Crystal & Symmetry & Method & Remark & Mixing enthalpy with respect to P21/c As$_2$S$_3$ and P21/c P$_2$S$_3$ [meV per atom] \\
\hline
AsPS$_3$ & Pc & HISS+SOC & doubtful: it includes the strain energy of another functional's geometry & -3.055 \\